gaseous HfCl3(OH), name: trichloro(hydroxo)hafnium
functional: binary-encounter-Bethe (BEB) theory on G0W0 levels//ωB97X-D3(BJ)
remark: not checked against measurements
total electron ionization cross section at 12 eV: 0.0169 Å²
total electron ionization cross section at 15 eV: 2.02 Å²
total electron ionization cross section at 20 eV: 5.96 Å²
total electron ionization cross section at 30 eV: 11.1 Å²
total electron ionization cross section at 50 eV: 15.1 Å²
total electron ionization cross section at 70 eV: 15.9 Å²

ZnSnO3 glass, reaction Sn-O + H2O → Sn-OH + H-O of one molecule with one Sn-O bond, single site picked for low TS energy, d(Sn–O) = 2.15 Å, attacked Sn coordination 6 O, leaving O coordination 2 Sn + 1 Zn, angles to the bond at that O = 102°, 103°
functional: PBE0-D3(BJ) on r²SCAN+rVV10 geometries
remark: a learned potential made the glass; the attacked bond doesn't fully break
theoretical transition-state band gap at Γ: 3.28 eV
theoretical Γ–Γ gap of the periodic cell in the product configuration: 3.26 eV

hydroxylated monoclinic HfO2(-111), with 2.3 terminal OH and 2.3 bridging OH per nm², C atom (bonded to 2 H, N and C; one of 2 alike) of intact adsorbed SiH3(NEt2), coverage 0.76 per nm²
functional: r²SCAN ΔSCF on r²SCAN+rVV10 geometries
remark: not checked against measurements
core-level C 1s binding-energy shift (relative to C bonded to 2 H, N and C in gaseous SiH3(NEt2)): -1.60 eV
initial-state part of the C 1s shift (relative to C bonded to 2 H, N and C in gaseous SiH3(NEt2)): -0.33 eV
final-state (screening) part of the C 1s shift (relative to C bonded to 2 H, N and C in gaseous SiH3(NEt2)): -1.27 eV

shorted metal-ferroelectric-metal structure of Pca2_1 ZrO2(111) with Re(0001) as top and bottom electrodes, abrupt-interface single-domain slab with 6 cation planes, film lattice imposed in plane on hcp Re, zero of polarization at cubic fluorite
functional: r²SCAN+rVV10
remark: not checked against measurements
zero-field P_z of the mid-film structure (cubic fluorite reference): 29.7 μC/cm²
D at the film center: 29.0 μC/cm²
mid-film strain along the film normal, referenced to bulk with identical in-plane lattice constants: 0.1 %
mean bulk cation–anion polar displacement along the out-of-plane direction: 0.17 Å

reaction Mo(PhEt)2* → Mo(PhEt)* + PhEt* on Mo(110) precovered with 1.1 PhEt per nm², 1.75 nm² cell, PhEt: ethylbenzene
functional: r²SCAN+rVV10//rev-vdW-DF2
remark: the same calculation in rev-vdW-DF2 missed its lab check on clean surfaces' barriers; the clean surface's value is doubtful; only an estimate, as no saddle converged
ΔΔE_TS (covered − clean, each vs. gas phase): 0.34 eV

4H-SiC (P63mc), Si on C's site next to Si on C's site, 4H polytype, charge +1, spin 1/2, on the hexagonal site of C and the hexagonal site of C, about Cs symmetry, nucleus: Si with 4 C at 1.85 to 1.90 Å, 3.72 Å from the atom with the most spin, mean of 2 alike
functional: PBEsol on HSE06 geometries
Voronoi spin population of the atom: 0.006 electrons

InP (indium phosphide), Sb interstitial (Sb_i), in the energetically most favorable arrangement on its migration route
functional: DFT-r2SCAN
remark: a rival form or path lies close; this method missed its lab check
relaxation volume of the defect with charge +3, electron chemical potential at the VBM: 41.2 Å^3
ΔV_rel (q = +3, E_F = E_C): 82.3 Å^3

alpha-Al2O3 (R-3c), Y on Al's site next to interstitial O, charge 0, C1 symmetry, local vibrational mode: the highest of 2, mainly a stretch of O-O
functional: DFT-r2SCAN
remark: its lab check passed, but had no case like this
ν_harm(¹⁸O) − ν_harm(¹⁶O) for isotopic substitution of the defect O: -33.3 cm⁻¹
isotopic shift in harmonic frequency on substituting ¹⁸O for ¹⁶O at a site 1.42 Å from the defect's O: -24.5 cm⁻¹

cubic indium oxide, substitutional Mg impurity at the In site (Mg_In), In site, CN = 6 (O), d_avg = 2.19 Å, M = 1 μB (q = 0), 0 μB (q = -1), metastable at q = -1
functional: HSE06 + one-dimensional multiphonon theory
remark: the same atoms are lower as another defect; the host also self-traps holes; from an extrapolated curve; near or past the s-wave limit, so it only shows fast capture; such values missed their lab check badly, and real capture can be far faster
direct nonradiative multiphonon hole capture cross section at T = 300 K, initial charge state -1: 2.3e-13 cm²
direct nonradiative multiphonon hole capture cross section at T = 150 K, initial charge state -1: 5.2e-13 cm²
direct nonradiative multiphonon hole capture cross section at T = 450 K, initial charge state -1: 1.3e-13 cm²
nonradiative hole capture coefficient at 300 K, direct multiphonon emission, for a centre initially in charge state -1: 1.2e-06 cm³/s
E_a of the hole-capture cross-section σ_p(T) around 300 K (initial charge state q = -1): -0.03 eV

F/AlN(0001) at θ = 0.75 F per surface Al, surface Al atom (bonded to F and 3 N; 1.7 Å below the adsorbate-free surface's top heavy atom; one of 3 alike) beside intact adsorbed acetylacetone (enol), surface concentration Γ = 1.00 nm⁻²
functional: r²SCAN ΔSCF on r²SCAN+rVV10 geometries
remark: its lab check passed, but had no case like this; the slab has an unscreened polarization field; a bond of the surface opens
ΔBE_final(Al 2p3/2) vs. substrate peak: 0.40 eV

pristine (111) facet of Au, ordered monolayer of the phosphonic acid C11H26NO3P (R-PO(OH)2 → RPO3H* + ½ H2, R = 11-aminoundecyl)
functional: r²SCAN+rVV10 on rev-vdW-DF2 geometries
remark: this kind of calculation missed its lab check; without the herringbone reconstruction
optimal packing density among 3.43, 3.92 and 4.58 (lowest energy per molecule): 4.58 molecules/nm²

a-Ga-Zn-O (cation ratio Ga:Zn = 1:5), H atom (neighbours Zn at 1.58 Å (which has 2 O), Ga at 1.85 Å (4 O); nearest O at 2.48 and 2.56 Å) at an O vacancy with one H 2.4 Å away (charge 0; as H on metal; the missing O was bonded to 1 Ga and 3 Zn; the metals nearest to the vacant site are Ga at 1.7 Å, Zn at 2.1 Å, Zn at 2.1 Å, Zn at 2.5 Å and Ga at 3.2 Å)
functional: DFT-r2SCAN
remark: not checked against measurements; a learned potential made the glass; this form is never the stable one in HSE06
isotropic hyperfine constant A_iso of ¹H: 43.7 MHz
weakest principal hyperfine coupling to the hydrogen-1 nucleus: 41.4 MHz
second-strongest principal hyperfine coupling to the hydrogen-1 nucleus: 43.2 MHz
¹H hyperfine coupling tensor principal component (largest in magnitude): 46.4 MHz

a-In-Zn-O (cation ratio In:Zn = 5:1), O atom (bonded to 5 In at 2.12 to 2.62 Å), defect-free, melt-quenched sample 4
functional: LAK on r²SCAN geometries
remark: such values missed their lab check; a learned potential made the glass
oxygen-17 quadrupolar coupling C_Q: 3.55 MHz

p(2×2)-O on Ir(111) at a quarter monolayer in fcc hollows, band of the scissor of CH2 bonded to two C (the lower in wavenumber of 2 such; one mode per cell) at the reacting site after the step Ru(EtCp)2 → C14H17Ru* + H* (Ru(EtCp)2 dissociates at a C-H bond of an ethyl's CH3), 1.0 nm² supercell
functional: rev-vdW-DF2
remark: such values missed their lab check in r2SCAN+rVV10; the product may have lower forms
harm. freq.: 1347 cm⁻¹

bare monoclinic ZrO2(-111), surface O atom (bonded to 2 Zr, and to O of the adsorbate; 0.1 Å above the adsorbate-free surface's top heavy atom) beside intact adsorbed O3, coverage 0.75 per nm²
functional: PBEsol ΔSCF on r²SCAN+rVV10 geometries
remark: its lab check passed, but had no case like this; less sure, as electrons probably drifted into a level that the hole pulls down
E_B(O 1s) (adsorbate-free surface E_vac = 0, calibrated to one experimental line): 537.30 eV
XPS chemical shift of O 1s from the substrate component: 1.96 eV

titanium-doped Hf0.5Zr0.5O2, orthorhombic, space group Pbcn (No. 60), 12.5% cation-site doping, epitaxial constraint: polar phase (001), biaxial strain -2%, orientation of lowest energy for this phase, 1 SQS, Hf14Zr14Ti4O64
functional: DFT-PBEsol
remark: not checked against measurements
energy difference from the polar Pca2_1 film, E − E_film(Pca2_1): 10.4 meV per formula unit